Calculated properties

2H-phase MoS2 (P63/mmc) with 2.08% O-for-S substitution (dopant concentration 7.7×10²⁰ cm⁻³), neutral dopants periodically arranged in the layered bulk, cell fixed to the undoped r2SCAN+rVV10 one, spin-orbit interaction omitted | LAK on r2SCAN+rVV10 geometries (remark: not checked against measurements; other states lie between the host-like edges) | calculated occupied–unoccupied gap of the doped cell on the sampled k-grid: 1.003 eV